Computed values

Q: What does DD-PBE0 on HSE06 geometries give for the germanium self-interstitial (Ge_{i}) in zinc-blende SiGe (an ordered alloy, charge +1, spin 1/2, about Cs symmetry) (remark: this charge is never the stable one)?
A: The integrated spin density summed over all Ge sites is 0.38 electrons and the integrated spin density summed over all Si sites is 0.62 electrons.

Task: estimate the transition-state theory on rev-vdW-DF2//r²SCAN+rVV10 result for the reaction RuCp2 → Ru(C5H5)* + C5H5* (dissociative adsorption) on bare Rh(111) (0.99 nm² cell) (remark: r2SCAN+rVV10 missed its lab check on barriers; a barrierless path may exist; a higher saddle may lie on the way; a lower path may exist; crowded by its periodic images; its electronic state is in doubt; r2SCAN+rVV10's magnetism here may be an artefact; the saddle covers only a later part of the step; the saddle may be that of another motion).
Answer: log10(k/s⁻¹) from the start of the reaction path at 100 °C 11.6, log10(k/s⁻¹) from the start of the reaction path at 200 °C 11.9, log10(k/s⁻¹) from the start of the reaction path at 300 °C 12.0 and log10(k/s⁻¹) from the start of the reaction path at 400 °C 12.2

Q: What does rev-vdW-DF2 give for the elementary step SiBrI* → SiI* + Br* over the silicon-terminated (021) facet of C49-phase TiSi2 (axis convention a < c < b) (remark: this method missed its lab check; the surface itself rearranges)?
A: The activation energy from the adsorbed reactant is 0.23 eV.

Q: What does rev-vdW-DF2 give for cyclo[CCCHCHCH] adsorbed on Al-terminated γ-TiAl(110) (remark: this method missed its lab check)?
A: The E_f (vs. CH4(g), H2(g)) is 5.31 eV.

Task: estimate the r²SCAN+rVV10 on r²SCAN geometries result for molybdenum interstitial in amorphous SiOCN with 11% hydrogen (charge 0, mean over cells' lowest sites) (remark: not checked against measurements; the glass is a bond-switching model).
Answer: dissolution energy relative to bulk Mo 3.58 eV and solution energy relative to a free Mo atom -2.40 eV

Q: What does HSE06 (partly with r²SCAN force constants) + T-matrix and Boltzmann transport give for gadolinium on a lattice site (Gd_{Si}) in diamond cubic silicon (Fd-3m) (charge +1, Gd relaxed off the site, no free-carrier scattering, 1e20 defects/cm³) (remark: the same calculation in r2SCAN missed its lab check on dopants that give free carriers; from a small supercell, whose images affect the defect strongly)?
A: The average defect scattering rate of 1 THz phonons from mass contrast alone is 0.70 ns⁻¹, the average defect scattering rate of 1.5 THz phonons from mass contrast alone is 5.5 ns⁻¹, the average defect scattering rate of 2 THz phonons from mass contrast alone is 41 ns⁻¹, the average defect scattering rate of 3 THz phonons from mass contrast alone is 260 ns⁻¹, the average defect scattering rate of 4 THz phonons from mass contrast alone is 81 ns⁻¹ and the average defect scattering rate of 6 THz phonons from mass contrast alone is 69 ns⁻¹.

Q: What does DD-r²SCAN give for a silicon monovacancy (V_{Si}) in β-silicon nitride (net spin 2 μB at charge 0 and 1 μB at charge -1)?
A: The acceptor level (0/-) above E_v is 1.83 eV and the acceptor level (0/-) below E_c is 5.12 eV.

Task: estimate the r2SCAN meta-GGA result for V_O in a-In-Ga-Zn-O (In:Ga:Zn = 10:1:1) (remark: a learned potential made the glass; not checked against measurements; the RPA puts such levels lower in energy; some of its traps are shallow in r2SCAN, and may ionise in a larger cell).
Answer: σ over samples of E(+2/0), each charge state at its most stable site 0.14 eV

Task: estimate the detailed balance with unit sticking on rev-vdW-DF2 result for CH4 adsorbed on Al-terminated Al3Ta(110) (remark: this method missed its lab check on binding energies).
Answer: log10 of the rate constant for desorption in s⁻¹ at 200 °C 11.4, log10 of the rate constant for desorption in s⁻¹ at 300 °C 11.4 and log10 of the rate constant for desorption in s⁻¹ at 400 °C 11.4

Task: estimate the RPBE//rev-vdW-DF2 result for the fragmentation of Si(CH3)3(OC(CH3)(CHC(CH3)(O))) adsorbed on Ru(0001) into the surface species Si(CH3)3 and 2,4-pentanedionate (acac: acetylacetonate) (remark: not checked against measurements).
Answer: Δ_rE for separately adsorbed species 0.04 eV

Task: estimate the r²SCAN with HSE06 band edges result for a nickel interstitial (Ni_{i}) in α-aluminium fluoride (with the pure elements as reservoirs) (remark: a lower state may be missing; not checked against measurements).
Answer: formation energy ΔE_f with the Fermi level at the center of the bandgap 3.06 eV and stable charge state q at midgap E_F 1 e

Q: What does ωB97M-V/SMD//B3LYP-D4 give for the H3PO4-aided Si-O hydrolysis step in aqueous etching of Ga silicate (cluster model Si(OH)3-OGa(OH)2(H2O)) (3 further explicit waters, etchant at 1 mol/L, associative path) (remark: this method missed its lab check; includes the metal's uptake of water; the metal may hold too few waters; forms with a further bridge, which can be much lower, were left out)?
A: The Gibbs energy change ΔG for forming the prereaction complex from the separated reactants at 25 °C is -19.3 kJ mol⁻¹, the relative Gibbs energy of intermediate 1 (adduct, 25 °C, separated reactants = 0) is 45.2 kJ mol⁻¹, the ΔG(separated reactants → TS2) at 25 °C with 2 H transfers in TS2 is 51.3 kJ mol⁻¹, the G_rel of intermediate 2 (adduct, 25 °C, reference: reactants at infinite separation) is 45.2 kJ mol⁻¹, the Gibbs free energy of TS3 (2 H transfers) relative to the separated reactants at 25 °C is 51.0 kJ mol⁻¹ and the Gibbs free energy of the third intermediate (adduct) relative to the separated reactants at 25 °C is 49.4 kJ mol⁻¹.

Task: estimate the DFT-LDA result for the perovskite phase of SrTiO3 ((111) film at +2% biaxial strain, space group P1, pseudocubic axes a ≤ b ≤ c) (remark: not checked against measurements; functionals give different space groups; omits the quantum motion that keeps real SrTiO3 non-polar).
Answer: average a-axis polar displacement of titanium atoms 0.064 angstrom, polar displacement parallel to b averaged over titanium sites 0.046 angstrom and mean Ti polar displacement along the c axis 0.056 angstrom

Q: What does r2SCAN meta-GGA give for the hcp Ru(0001) / Zr-terminated P6/mmm Zr4Al3(10-10) junction (listed from the bottom up, matched at 14:3 surface cells, strained by up to 2.3%, close-packed rows parallel) (remark: this method missed its lab check; an idealized interface; a lower structure may exist)?
A: The work of adhesion between lower Ru and upper Zr4Al3 is 4.57 J m⁻².

Q: What does HSE06 on r²SCAN+rVV10 geometries give for a slab model of the monoclinic ZrO2 (101) surface (P21/c, free-standing, 5 cation layers) (bare) (remark: not checked against measurements; the k-mesh can miss a band edge)?
A: The E_vac − E_VBM averaged over both surfaces is 7.31 eV, the E_vac − E_CBM averaged over both faces is 1.75 eV and the calculated energy band gap (counting any surface states) is 5.55 eV.

Q: What does r²SCAN+rVV10 give for monoclinic P21/c ZrO2 with 3.12% cation-site Mg doping and 1.56% of O sites vacant for charge compensation (clamped to the polar phase's (111) plane at +3% biaxial strain, in its own lowest orientation, one quasi-random Zr31MgO63 cell) (remark: not checked against measurements)?
A: The pseudocubic lattice parameter, shortest axis is 5.002 angstrom, the intermediate edge length of the pseudocubic cell is 5.164 angstrom and the max(a_pc, b_pc, c_pc) is 5.351 angstrom.

Task: estimate the ωB97X-D3(BJ) result for the gas-phase ligand exchange NbBr5 + SiH3N(CH3)2 → Nb(N(CH3)2)Br4 + SiH3Br.
Answer: change in entropy from reactants to products at 298 K and 1 bar 0.9 J/(mol K) and zero-point energy correction to the reaction enthalpy -0.4 kJ mol⁻¹

Q: What does harmonic transition-state theory on r²SCAN+rVV10//rev-vdW-DF2 give for MoOCl4* + AlH3* → AlH3Cl* + MoOCl3* on Mo(110) (remark: the same calculation in rev-vdW-DF2 missed its lab check on barriers; the barrier may be far too high, as the path may not begin at the reactant's lowest pose; only an estimate, as no saddle converged)?
A: The lg(k_f/s⁻¹) at 200 °C, site-normalised, unit coverages is 4.3, the lg(k_f/s⁻¹) at 300 °C, site-normalised, unit coverages is 5.6 and the lg(k_f/s⁻¹) at 400 °C, site-normalised, unit coverages is 6.6.

Q: What does r²SCAN+rVV10 give for a 4-atom Zn cluster on monolayer WSe2 (lowest heaped or upright form)?
A: The shortest Zn-Zn bond length in the cluster is 2.59 angstrom, the minimum distance to surface Se atoms is 3.40 angstrom, the Q_Bader of the cluster is 0.13 e, the cluster-projected net spin moment, Hirshfeld scheme is 0.0 Bohr magnetons and the E_adh, frozen free-cluster reference (positive = bound) is 0.55 eV.

Q: What does HSE06 + Boltzmann transport with a constant mean free path give for In5IrLa (P4/mmm) (r2SCAN structure) (remark: the same calculation in r2SCAN missed its lab check)?
A: The apparent carrier conc. n_Hall at 295 K (from magnitude of avg. R_H) is 6.58 ×10²² cm⁻³ and the Hall mobility at 295 K divided by the mean free path in nm is 0.494 cm2/V·s.

Task: estimate the r²SCAN with semicore states result for an O atom (bonded to 3 In at 2.11 to 2.13 Å) in a-InGaZnO4 (low density, 5.53 g/cc) (defect-free, quenched sample 7) (remark: such values missed their lab check; a learned potential made the glass).
Answer: ¹⁷O quadrupole coupling C_Q (eQV_zz/h) 5.34 MHz

Q: What does RPBE + defect scattering theory give for B on Cu's site in CuAl2 (I4/mcm) (remark: not checked against measurements)?
A: The Δρ_0,avg/c in the dilute limit is 2.61 μΩ cm per at.%.

Q: What does r²SCAN+rVV10 give for Ta(NMe2)5 adsorbed on bare rutile TiO2(110) (coverage 0.87 per nm², intact) (remark: the gap nearly closes, so it's sensitive to the cell and method)?
A: The deformation energy of the surface is 0.06 eV, the E_def(adsorbate) is 0.14 eV, the adsorbate-slab interaction energy, excluding deformation energies is -1.33 eV and the E_ads,nl (nonlocal dispersion part of the adsorption energy) is -0.80 eV.

Q: What does DFT (PBEsol) give for Si on Pd's site paired with one Pd vacancy in PdSi (Pnma) (remark: not checked against measurements)?
A: The pairing energy (Pd vacancy and Si on Pd's site, positive = bound) is 0.19 eV.